Simulation summary

Calculations on tetragonal Cu1 Sc1 Te2 [I4̄2d, No. 122] with DFT-LDA yield a ΔE_f of -0.48 eV atom⁻¹.
With r2SCAN meta-GGA, we obtain for monoclinic Ir1 S4 Tl4 [C2/m, No. 12] a ΔE_f of -0.32 eV atom⁻¹.
Calculations on BeLi2GeSe4 [Ama2] with MACE-MPA-0 (machine-learned potential) (remark: doubtful: it relaxed to a cell whose proportions differ from the given one's by over 8%) yield a ΔE_f of -0.70 eV atom⁻¹.
Calculations on As2SbTe3 [P-3m1] with DFT-LDA (remark: doubtful: it includes the strain energy of another functional's geometry) yield a ΔE_f of 0.01 eV atom⁻¹.
Calculations on orthorhombic Cd3 Ir1 Ta4 [Pmmm, No. 47] with HSE06 hybrid DFT yield a ΔE_f of 0.10 eV atom⁻¹.
With r2SCAN meta-GGA, we obtain for orthorhombic Co5 Fe1 Mn6 [Immm, No. 71] (remark: doubtful: it includes the strain energy of another functional's geometry) a ΔE_f of -0.08 eV atom⁻¹.
With GGA-PBEsol, we obtain for monoclinic Hg1 Pb5 Se6 [C2/m, No. 12] a ΔE_f of -0.45 eV atom⁻¹.
With PET-OMat-S (machine-learned potential), we obtain for tetragonal Ni4 Si3 Sr2 [I4̄m2, No. 119] a ΔE_f of -0.36 eV atom⁻¹.
With GGA-PBEsol, we obtain for trigonal Ga1 In5 P3 Sb3 [P3m1, No. 156] a ΔE_f of -0.08 eV atom⁻¹.
Calculations on tetragonal Sn1 V2 [I4/mmm, No. 139] with r2SCAN-L yield a ΔE_f of -0.04 eV atom⁻¹.
Calculations on tetragonal Sb1 Sn3 [I4̄2d, No. 122] with HSE06 hybrid DFT (remark: doubtful: it includes the strain energy of another functional's geometry) yield a ΔE_f of 0.10 eV atom⁻¹.
Calculations on rhombohedral Sb1 Sc2 Se1 [R3̄m, No. 166] with GGA-PBEsol yield a ΔE_f of -1.33 eV atom⁻¹.
Calculations on monoclinic Hg5 S3 Se2 [Cm, No. 8] with r2SCAN meta-GGA yield a ΔE_f of -0.21 eV atom⁻¹.
Calculations on Ta6PdGa [Pm-3] with DFT-LDA (remark: doubtful: it includes the strain energy of another functional's geometry) yield a ΔE_f of -0.12 eV atom⁻¹.
Calculations on orthorhombic Cd1 Mg3 Te4 [Pmm2, No. 25] with MACE-MPA-0 (machine-learned potential) yield a ΔE_f of -0.80 eV atom⁻¹.
Calculations on monoclinic As1 C2 Se1 Y4 [P2/m, No. 10] with HSE06 hybrid DFT yield a ΔE_f of -1.09 eV atom⁻¹.